{"compound": "orthorhombic perovskite lanthanum gallate", "system": "electrons", "method": "HSE06 + SOC", "Seebeck coefficient (1e+18 cm⁻³ doping, 300 K) [μV K⁻¹]": -396, "Seebeck coefficient (1e+19 cm⁻³ doping, 300 K) [μV K⁻¹]": -201, "Seebeck coefficient (1e+20 cm⁻³ doping, 300 K) [μV K⁻¹]": -72}
{"compound": "SnGa₅Ba₅", "space_group": "No. 187", "method": "PBEsol + SOC", "superconducting gap parameter Δ [meV]": 0.077, "λL [nm]": 98, "ξ [nm]": 860, "γ (with electron-phonon mass enhancement) [mJ/(K² mol of formula units)]": 12, "N(EF) for both spins [per eV per atom]": 0.31, "free-carrier plasma frequency [eV]": 2.5}
{"compound": "ordered Mg₀.₅Cd₀.₅Te", "space_group": "No. 156", "method": "r²SCAN+rVV10 and r²SCAN", "elastic constant C11 [GPa]": 58.6, "elastic constant C12 [GPa]": 34.0, "elastic constant C13 [GPa]": 27.7, "elastic constant C33 [GPa]": 66.8, "elastic constant C44 [GPa]": 10.7, "elastic constant C14 [GPa]": -0.1}
{"compound": "ScZn12", "space_group": "I4/mmm", "method": "r2SCAN meta-GGA", "critical temperature for superconductivity with Coulomb parameter μ* = 0.10 [K]": 0.00, "critical temperature for superconductivity with Coulomb parameter μ* = 0.16 [K]": 0.00}
{"compound": "Ti₇Sr₂O₁₆", "space_group": "No. 148", "method": "r2SCAN meta-GGA", "closest Ti–O contact distance [Å]": 1.91, "closest Sr–O contact distance [Å]": 2.48}
{"compound": "AgCrO₂ (silver chromite)", "space_group": "No. 13", "method": "r²SCAN+U", "single-axis rms displacement u_rms (Ag, 298 K) [Å]": 0.087, "single-axis rms displacement u_rms (Cr, 298 K) [Å]": 0.062, "single-axis rms displacement u_rms (O, 298 K) [Å]": 0.072}
{"compound": "CdC₁₀N₂H₈I₂", "space_group": "No. 65", "system": "electrons", "method": "HSE06 + SOC", "Seebeck coefficient (1e+18 cm⁻³ doping, 600 K) [μV K⁻¹]": -716, "Seebeck coefficient (1e+19 cm⁻³ doping, 600 K) [μV K⁻¹]": -518, "Seebeck coefficient (1e+20 cm⁻³ doping, 600 K) [μV K⁻¹]": -320, "Seebeck coefficient (1e+21 cm⁻³ doping, 600 K) [μV K⁻¹]": -120}
{"compound": "InAgTeS", "space_group": "No. 9", "method": "HSE06 + SOC", "Seebeck coefficient α (undoped, direction of maximum σ, T = 600 K) [μV K⁻¹]": -532, "Seebeck coefficient α (undoped, direction of maximum σ, T = 900 K) [μV K⁻¹]": -388, "600 K undoped thermopower along the axis of second-highest σ [μV K⁻¹]": -777, "900 K undoped thermopower along the axis of second-highest σ [μV K⁻¹]": -538, "Seebeck coeff. (intrinsic, 3rd most conductive direction, 600 K) [μV K⁻¹]": -720, "Seebeck coeff. (intrinsic, 3rd most conductive direction, 900 K) [μV K⁻¹]": -508}
{"compound": "CaGeN2", "space_group": "I-42d", "method": "r2SCAN meta-GGA", "maximum e33 over all directions [C/m²]": 1.72, "effective d33 along the optimum direction [pC/N]": 46.3, "highest shear-mode piezoelectric charge coefficient [pC/N]": 228, "unsigned hydrostatic piezo coefficient dh [pC/N]": 0.0, "longitudinal piezoelectric g constant maximised over direction [mV m/N]": 180, "square of the maximum thickness-mode electromechanical coupling factor [%]": 9.5}
{"compound": "BaCa3Si10O6N12", "space_group": "P1", "system": "holes", "method": "r²SCAN + SOC", "Seebeck coefficient (1e+18 cm⁻³ doping, 600 K) [μV K⁻¹]": 680, "Seebeck coefficient (1e+19 cm⁻³ doping, 600 K) [μV K⁻¹]": 482, "Seebeck coefficient (1e+20 cm⁻³ doping, 600 K) [μV K⁻¹]": 285, "Seebeck coefficient (1e+21 cm⁻³ doping, 600 K) [μV K⁻¹]": 104}
{"compound": "NH₆AsO₄ (ammonium dihydrogen arsenate)", "space_group": "No. 122", "method": "r2SCAN meta-GGA", "maximum clamped-ion Pockels coefficient [pm/V]": 0.54}
{"compound": "ScBa₂AsO₆", "space_group": "No. 225", "system": "temp. 300 K", "method": "r2SCAN meta-GGA", "frequency at which the normalised accumulated lattice thermal conductivity reaches 50% [cm⁻¹]": 71, "frequency at which the normalised accumulated lattice thermal conductivity reaches 90% [cm⁻¹]": 207}
{"compound": "SnWO4", "space_group": "P213", "method": "r2SCAN meta-GGA", "remark": "signs depend on the cell's orientation", "electrooptic constant r41 [pm/V]": -0.28}
{"compound": "InTi₂C", "space_group": "No. 194", "method": "r2SCAN meta-GGA", "temperature coefficient of resistance (TCR) at 300 K [% per K]": 0.43, "electrical resistivity at 77 K [μΩ·cm]": 1.0, "300 K resistivity of a 8 nm line along the most conductive of the three axes [μΩ·cm]": 18, "current-weighted electron mean free path at 300 K [nm]": 18, "Drude lifetime τD at T = 300 K [fs]": 31, "κel at 300 K from the Wiedemann–Franz relation [W/(m K)]": 62}
{"compound": "In₅As₃S₃", "space_group": "No. 25", "system": "holes", "method": "r²SCAN + SOC", "remark": "The undoped crystal's own electrons and holes change the coefficient by 10 μV/K or more up to 10¹⁸ per cm³ at 900 K, and the second set's often at heavier doping and lower temperature too. Those values hang on the gap, and on giving electrons and holes the same relaxation time. r2SCAN usually makes a gap too narrow. HSE06 gives these bands a gap of 0.98 eV", "(S²σ/τ)_max at T = 300 K [×10¹⁰ W/(m K² s)]": 6.1, "(S²σ/τ)_max at T = 600 K [×10¹⁰ W/(m K² s)]": 10, "(S²σ/τ)_max at T = 900 K [×10¹⁰ W/(m K² s)]": 15}
{"compound": "YScO3", "space_group": "R-3", "system": "at 600 K", "method": "r2SCAN meta-GGA", "lattice thermal conductivity along the a axis [W/(m K)]": 4.8, "lattice contribution to the b-axis thermal conductivity [W/(m K)]": 4.8, "κL along c [W/(m K)]": 4.5}